{"compound": "AlH(CH3)2Cl* dissociation into AlH(CH3)Cl* and CH3* on the Al/Ru-terminated RuAl(110) surface", "method": "optB88-vdW//rev-vdW-DF2", "remark": "the same calculation in rev-vdW-DF2 missed its lab check; only an estimate, as no saddle converged; further bonds break past the saddle", "barrier height from the adsorbed reactant to the transition state [eV]": 0.07}
{"compound": "α-aluminium oxide", "space_group": "#167", "system": "substitutional Ga impurity at the Al site complexed with a substitutional Cl impurity at the O site, charge +2, spin 1/2, about C1 symmetry, nucleus: Al with 5 O at 1.77 to 2.04 Å and 1 Cl at 2.27 Å, 2.01 Å from the atom with the most spin", "method": "DD-PBE0 on HSE06 geometries", "²⁷Al nuclear quadrupole coupling constant (NQCC) [MHz]": 7.39, "atomic spin population (Voronoi partitioning) [electrons]": -0.005}